Calculated properties

* bond scission of adsorbed CH$_{2}$CHC(O)CHCCHC that gives CHCHC(O)CHCCHC* and H* on ruthenium (0001): rev-vdW-DF2 d$_{TS}$(C-H), breaking bond 1.60 Å, imaginary frequency of the transition state (magnitude, rigid slab) 826 1/cm, transition-state net Bader charge of the adsorbate -1.63 e, zero-point energy correction to the forward activation energy -0.14 eV